{"compound": "Li2AuGeTe4", "space_group": "I-42m, no. 121", "method": "r2SCAN+rVV10", "incompressibility [GPa]": 32}
{"compound": "Pd2ZnAl", "space_group": "Fm-3m, no. 225", "method": "DFT-r2SCAN", "incompressibility [GPa]": 167}
{"compound": "MoGaAl", "space_group": "P3212, no. 153", "method": "DFT-r2SCAN", "incompressibility [GPa]": 158}
{"compound": "ErAgSe2", "space_group": "P212121", "method": "DFT-r2SCAN", "incompressibility [GPa]": 59}
{"compound": "Sc3Zr2ZnSb3", "space_group": "P63/mcm, no. 193", "method": "r2SCAN+rVV10", "incompressibility [GPa]": 98}
{"compound": "Sr2HfGeO6", "space_group": "Fm-3m, no. 225", "method": "DFT-r2SCAN", "incompressibility [GPa]": 188}
{"compound": "Y2NiZn", "space_group": "Amm2, no. 38", "method": "DFT-r2SCAN", "incompressibility [GPa]": 68}
{"compound": "Ni3CuGa3Al", "space_group": "R3", "method": "DFT-r2SCAN", "incompressibility [GPa]": 157}